Simulation summary

formula & case & theory & result \\
\hline
gaseous Sc(SiH3)Cl2⁻ & doublet, anion of: dichloro(silyl)scandium & ωB97X-D3(BJ) & Sc-Si distance 2.800 Å; Sc-Cl distance (center to ligand) 2.395 Å; Cl-Sc-Cl angle 124 degrees; Cl-Sc-Si angle 118 degrees \\
the gas-phase silylation ScBr3 + SiH4 → Sc(SiH3)Br2 + HBr & - & ωB97X-D3(BJ) & Sc-Si distance (new bond in the first product) 2.67 Å; Sc-Si Mayer bond order (new bond in the first product) 0.94; Hirshfeld charge on the Sc in the first product 0.58 e; H-Br distance (new bond in the second product) 1.42 Å; H-Br Mayer bond order (new bond in the second product) 0.99 \\
gaseous Sc(SiH3)3 & - & PBE0-D3(BJ) & Sc-Si distance (centre to ligand) 2.722 Å; intrinsic atomic orbital charge on the central Sc 1.23 e; Bader charge on the central Sc 1.69 e \\
the gas-phase silylation ScCl3 + Si2H6 → Sc(SiH3)Cl2 + SiH3Cl & - & ωB97X-D3(BJ) & Sc-Si distance (new bond in the first product) 2.68 Å; Sc-Si Mayer bond order (new bond in the first product) 0.94; Hirshfeld charge on the Sc in the first product 0.65 e; Si-Cl distance (new bond in the second product) 2.05 Å; Si-Cl Mayer bond order (new bond in the second product) 1.13; Hirshfeld charge on the Si in the second product 0.34 e \\
gaseous Sc(SiMe3)3 & - & PBE0-D3(BJ) & Sc-Si distance (centre to ligand) 2.727 Å; intrinsic atomic orbital charge on the central Sc 1.01 e; Bader charge on the central Sc 1.51 e \\